Simulation summary

The N-N pair (NO–NO) in monoclinic HfO₂ (charge state -1, total spin 1/2, O sites with CN = 4 (avg. O–Hf 2.20 Å) and CN = 4 (avg. 2.20 Å), point group ≈ Ci) was studied in PBEsol on HSE06 geometries (remark: this charge is never the stable one), where its spin population summed over all Hf atoms equals 0.07 electrons, its spin population summed over all N atoms equals 0.78 electrons and its spin population summed over all O atoms equals 0.16 electrons.